gaseous SbH2Br⁻, doublet, anion of: bromodihydridoantimony by ωB97X-D3(BJ) → ZPE 0.339 eV
gaseous MoCl3(NH2), name: amidotrichloromolybdenum by ωB97X-D3(BJ) → ZPE 0.797 eV, ω<sub>min</sub> (harmonic) 81 cm-1, highest harmonic frequency ω<sub>max</sub> 3658 cm-1
gaseous InMe(OH)⁺, singlet, cation of: hydroxo(methyl)indium by ωB97X-D3(BJ) → ZPE 1.339 eV, ω<sub>min</sub> (harmonic) 105 cm-1, highest harmonic frequency ω<sub>max</sub> 3862 cm-1
gaseous Si(OH)2(OEt)2⁺, doublet, cation of: diethoxydihydroxysilane by ωB97X-D3(BJ) → ZPE 4.573 eV